Computed values

isolated N adatom on Nb(100) / RPBE (remark: not checked against measurements) / atomic adsorption energy with respect to the isolated atom (negative means binding) -7.934 eV
single Cl adatom on clean GaAs(110) / PBEsol (remark: not checked against measurements) / atomic adsorption energy with respect to the isolated atom (negative means binding) -2.728 eV
single Nb adatom on 1L h-BN / PBEsol (remark: the same calculation in r2SCAN+rVV10 missed its lab check on metal adatoms) / atomic adsorption energy with respect to the isolated atom (negative means binding) -1.117 eV
single gold adatom on the germanium (100)-(2×1) surface with one hydrogen atom bonded to every dimer atom / rev-vdW-DF2 (remark: the same calculation in r2SCAN+rVV10 missed its lab check on metal adatoms; the adatom is metastable, as it's lower once it enters or rearranges the surface) / atomic adsorption energy with respect to the isolated atom (negative means binding) -2.086 eV
isolated Os adatom on Ru(10-10) / PBEsol (remark: the same calculation in r2SCAN+rVV10 missed its lab check on metal adatoms; functionals disagree on its spin) / atomic adsorption energy with respect to the isolated atom (negative means binding) -7.793 eV
lone W adatom on the Bi-alloyed Ta(110) surface, with Bi in 25% of top-layer sites / RPBE (remark: the same calculation in r2SCAN+rVV10 missed its lab check on metal adatoms; the adatom is metastable, as it's lower once it enters or rearranges the surface; probably depends on the cell's size; the added element's arrangement is assumed) / atomic adsorption energy with respect to the isolated atom (negative means binding) -5.285 eV
isolated Ni adatom on Zr(0001) / RPBE (remark: the same calculation in r2SCAN+rVV10 missed its lab check on metal adatoms; the adatom is metastable, as it's lower once it enters or rearranges the surface; the program warned about an electronic state; the slab's magnetism may be an artefact) / atomic adsorption energy with respect to the isolated atom (negative means binding) -4.421 eV
single bismuth adatom on the silicon (100)-(2×1) surface with one hydrogen atom bonded to every dimer atom / r2SCAN+rVV10 (remark: this method missed its lab check on metal adatoms) / atomic adsorption energy with respect to the isolated atom (negative means binding) -1.783 eV
isolated Mn adatom on Au(100) / PBEsol (remark: the same calculation in r2SCAN+rVV10 missed its lab check on metal adatoms) / atomic adsorption energy with respect to the isolated atom (negative means binding) -3.660 eV
single Sb adatom on clean TaC(100) / r2SCAN+rVV10 (remark: not checked against measurements) / atomic adsorption energy with respect to the isolated atom (negative means binding) -3.285 eV
isolated Ti adatom on Ag(100) / PBEsol (remark: the same calculation in r2SCAN+rVV10 missed its lab check on metal adatoms) / atomic adsorption energy with respect to the isolated atom (negative means binding) -3.411 eV
single H adatom on clean MgO(100) / HSE06+D3(BJ)//r2SCAN+rVV10 (remark: not checked against measurements) / atomic adsorption energy with respect to the isolated atom (negative means binding) -0.528 eV
lone W adatom on the Ag-alloyed Al(111) surface, with Ag in 25% of top-layer sites / r2SCAN+rVV10 (remark: this method missed its lab check on metal adatoms; a lower site may have been missed; the adatom is metastable, as it's lower once it enters or rearranges the surface; functionals disagree on its spin; the added element's arrangement is assumed) / atomic adsorption energy with respect to the isolated atom (negative means binding) -3.367 eV
single Ge adatom on clean α-Al2O3(0001) / rev-vdW-DF2 (remark: not checked against measurements) / atomic adsorption energy with respect to the isolated atom (negative means binding) -2.093 eV
isolated Ga adatom on single-layer MoS2 / rev-vdW-DF2 (remark: the same calculation in r2SCAN+rVV10 missed its lab check on metal adatoms) / atomic adsorption energy with respect to the isolated atom (negative means binding) -1.335 eV
lone W adatom on the Ir-alloyed Cu(100) surface, with Ir in 25% of top-layer sites / r2SCAN+rVV10 (remark: this method missed its lab check on metal adatoms; a lower site may have been missed; the adatom is metastable, as it's lower once it enters or rearranges the surface; the adatom is partly embedded, or the surface buckles under it; the added element's arrangement is assumed) / atomic adsorption energy with respect to the isolated atom (negative means binding) -5.394 eV